Computed values

## elementary step *SiH3Cl → *SiH2Cl + *H on the Ni/Si-terminated (010) facet of NiSi in the cell setting with b < a < c
r2SCAN+rVV10//rev-vdW-DF2 results
remark: the same calculation in rev-vdW-DF2 missed its lab check
barrier height from the adsorbed reactant to the transition state: 0.16 eV
transition-state level on the energy profile, with the gas-phase reactant as zero: -0.98 eV

## scission of AlClI* into AlCl* and I* on γ-TiAl(110) terminated by Al
r2SCAN+rVV10//rev-vdW-DF2 results
remark: the same calculation in rev-vdW-DF2 missed its lab check; the slab's lower magnetic state isn't used
barrier height from the adsorbed reactant to the transition state: 0.23 eV

## BN* → B* + N* on the Si-terminated (011) facet of RhSi (MnP structure type, axes b < a < c)
rev-vdW-DF2 results
remark: this method missed its lab check
barrier height from the adsorbed reactant to the transition state: 2.79 eV

## CHCHCO(ads) → CCHCO(ads) + H(ads) on the Ru(0001) surface
RPBE//rev-vdW-DF2 results
barrier height from the adsorbed reactant to the transition state: 0.40 eV

## the reaction CH3CH2CH3* → CH3CH2CH2* + H* on Rh(111)
r2SCAN+rVV10//rev-vdW-DF2 results
remark: the same calculation in rev-vdW-DF2 missed its lab check; the slab's lower magnetic state isn't used
barrier height from the adsorbed reactant to the transition state: 0.60 eV
transition-state level on the energy profile, with the gas-phase reactant as zero: 0.02 eV

## Mo(OH)Cl4(ads) → MoOCl4(ads) + H(ads) on the Mo(321) surface
RPBE//rev-vdW-DF2 results
barrier height from the adsorbed reactant to the transition state: 0.83 eV

## the reaction SiH3SiH2SiH2* → SiH3SiH2* + SiH2* on Si-terminated tetragonal WSi2(112)
rev-vdW-DF2 results
remark: this method missed its lab check
barrier height from the adsorbed reactant to the transition state: 0.67 eV

## reaction Ru(tmm)* → Ru(CH2C(CH)CH2)* + H* on Al-terminated RuAl(100), tmm: trimethylenemethane
rev-vdW-DF2 results
remark: this method missed its lab check; the barrier may be too low, as DFT didn't follow the whole path
barrier height from the adsorbed reactant to the transition state: 1.69 eV

## splitting of surface-bound AlH(acac) into AlH* and acac* at Ni(111), acac: acetylacetonate
optB88-vdW//rev-vdW-DF2 results
remark: the same calculation in rev-vdW-DF2 missed its lab check; only an estimate, as no saddle converged; further bonds break past the saddle
barrier height from the adsorbed reactant to the transition state: 2.29 eV

## dissociation of adsorbed CH3C(C)CH3 into CH3C(C)CH2* and H* on Al-terminated Al3Ti(110)
rev-vdW-DF2 results
remark: this method missed its lab check
barrier height from the adsorbed reactant to the transition state: 1.18 eV

## acetylacetonate dissociation into CH3C(O)CHC(CH2)O and H on the Al/Ir-terminated (110) surface of IrAl, acac: acetylacetonate
r2SCAN+rVV10//rev-vdW-DF2 results
remark: the same calculation in rev-vdW-DF2 missed its lab check
barrier height from the adsorbed reactant to the transition state: 0.56 eV

## reaction Ti(N(CH3)2)Cl2* → TiCl2* + N(CH3)2* on Si/Ti-terminated C54-TiSi2(131) (axes a < b < c)
rev-vdW-DF2 results
remark: this method missed its lab check
barrier height from the adsorbed reactant to the transition state: 1.15 eV

## SiHCl2* → SiHCl* + Cl* step on the Ni-terminated δ-Ni2Si(100) slab (axes b < a < c)
optB88-vdW//rev-vdW-DF2 results
remark: the same calculation in rev-vdW-DF2 missed its lab check
barrier height from the adsorbed reactant to the transition state: 0.24 eV

## elementary step SiCl3CH3* → SiCl2CH3* + Cl* on the Si-terminated (011) surface of PtSi (axes b < a < c)
RPBE//rev-vdW-DF2 results
remark: the reactant is unbound in this method, so this means little
barrier height from the adsorbed reactant to the transition state: 0.85 eV

## dissociation of adsorbed Al(CH3O)Cl into Al(CH3O)* and Cl* on Al-terminated Al3Ta(110)
optB88-vdW//rev-vdW-DF2 results
remark: the same calculation in rev-vdW-DF2 missed its lab check; the top lies below the separated reactants or products
barrier height from the adsorbed reactant to the transition state: 0.74 eV

## reaction NbCp(CO)3* → Nb(CO)3* + (Cp)* on Si-terminated NbSi2(10-12)
r2SCAN+rVV10//rev-vdW-DF2 results
remark: the same calculation in rev-vdW-DF2 missed its lab check; the surface itself rearranges; the saddle has no imaginary mode on a rigid slab; the barrier may be too low, as DFT didn't follow the whole path; the barrier may be far too high, as the path may not begin at the reactant's lowest pose; DFT didn't follow the whole path
barrier height from the adsorbed reactant to the transition state: 1.73 eV

## bond-breaking step that turns adsorbed CH2N into adsorbed HCN plus hydrogen adatom on Al/Ni-terminated NiAl(110)
optB88-vdW//rev-vdW-DF2 results
remark: the same calculation in rev-vdW-DF2 missed its lab check
barrier height from the adsorbed reactant to the transition state: 1.32 eV

## the reaction MoO2(NH)Cl* → MoO2(HCl)N* on Mo/N-terminated β-Mo2N(001)
RPBE//rev-vdW-DF2 results
remark: the program warned about an electronic state
barrier height from the adsorbed reactant to the transition state: 2.06 eV

## dissociation of adsorbed MoOCl3 into MoOCl2* and Cl* on Si-terminated Mo3Si(110)
r2SCAN+rVV10//rev-vdW-DF2 results
remark: the same calculation in rev-vdW-DF2 missed its lab check
barrier height from the adsorbed reactant to the transition state: 0.18 eV
transition-state level on the energy profile, with the gas-phase reactant as zero: -3.07 eV

## the reaction CHCHCHCC* → CHCHCH* + C2* on Si-terminated CoSi2(111) precovered with 16.1 Si per nm², 1.12 nm² cell
rev-vdW-DF2 results
remark: this method missed its lab check on clean surfaces' barriers; the surface itself rearranges
barrier height from the adsorbed reactant to the transition state: 1.61 eV
transition-state energy relative to that on the clean surface, both referenced to the gas phase: 1.06 eV

## BHBr2(ads) → BBr2(ads) + H(ads) on the W(110) surface
RPBE//rev-vdW-DF2 results
barrier height from the adsorbed reactant to the transition state: 0.49 eV
transition-state level on the energy profile, with the gas-phase reactant as zero: -1.30 eV

## dissociation of adsorbed CH3C(CH2)CH3 into CH3C(CH)CH3* and H* on Si-terminated TaSi2(10-12)
rev-vdW-DF2 results
remark: this method missed its lab check
barrier height from the adsorbed reactant to the transition state: 0.73 eV
transition-state level on the energy profile, with the gas-phase reactant as zero: -0.20 eV

## dissociation of adsorbed Al(Me-amd)I2 into adsorbed AlI2 and adsorbed Me-amd on the Al/Sc-terminated (111) surface of Al3Sc, Me-amd: N,N'-dimethylacetamidinate
r2SCAN+rVV10//rev-vdW-DF2 results
remark: the same calculation in rev-vdW-DF2 missed its lab check; an adsorbate has partly split; DFT didn't follow the whole path
barrier height from the adsorbed reactant to the transition state: 0.90 eV

## C2H5* → CH3* + CH2* on N/Ti-terminated TiN(100)
rev-vdW-DF2 results
remark: this method missed its lab check
barrier height from the adsorbed reactant to the transition state: 2.31 eV

## reaction Cu(acac)2* → Cu(CH3C(O)CHC(CH2)O)(acac)* + H* on Al-terminated θ-CuAl2(001), acac: acetylacetonate
r2SCAN+rVV10//rev-vdW-DF2 results
remark: the same calculation in rev-vdW-DF2 missed its lab check; a bond is so stretched that an adsorbate may be little more than its pieces; it probably has a faster way to split
barrier height from the adsorbed reactant to the transition state: 1.14 eV

## the reaction CH3CH2OH* → CH2CH2OH* + H* on Ir(111)
optB88-vdW//rev-vdW-DF2 results
remark: the same calculation in rev-vdW-DF2 missed its lab check
barrier height from the adsorbed reactant to the transition state: 0.74 eV
transition-state level on the energy profile, with the gas-phase reactant as zero: -0.08 eV

## reaction Ta(N(CH3)2)2(NH2)* → Ta(N(CH3)2)(NH2)* + N(CH3)2* on N-terminated ε-TaN(10-11)
optB88-vdW//rev-vdW-DF2 results
remark: the same calculation in rev-vdW-DF2 missed its lab check
barrier height from the adsorbed reactant to the transition state: 0.67 eV

## reaction Pt(acac)* → Pt* + acac* on Pt(111), acac: acetylacetonate
r2SCAN+rVV10//rev-vdW-DF2 results
remark: the same calculation in rev-vdW-DF2 missed its lab check
barrier height from the adsorbed reactant to the transition state: 0.67 eV

## TiSi(210) surface reaction C2H4* → CH2CH* + H* (Si-terminated slab, cell edges b < c < a)
RPBE//rev-vdW-DF2 results
barrier height from the adsorbed reactant to the transition state: 0.83 eV
transition-state level on the energy profile, with the gas-phase reactant as zero: 0.83 eV

## reaction CoO(iPr-amd)* → CoO* + iPr-amd* on Co(0001), iPr-amd: N,N'-diisopropylacetamidinate
r2SCAN+rVV10//rev-vdW-DF2 results
remark: the same calculation in rev-vdW-DF2 missed its lab check
barrier height from the adsorbed reactant to the transition state: 0.95 eV